Q: What does r2SCAN ΔSCF on r2SCAN+rVV10 geometries give for a Ga atom (bonded to 3 Cl, and to 2 O of the surface) of intact adsorbed GaCl3 on bare amorphous InGaZnO4 (coverage 0.86 per nm²) (remark: its lab check passed, but had no case like this; one small patch, and a learned potential made the glass; partly dissociated, with a bond stretched by over 18%; its calibration, in a metal, may not carry over)?
A: The Ga 2p3/2 core-level binding energy (CLBE, from the surface's pre-adsorption vacuum level, aligned to one measured peak) is 1124.03 eV.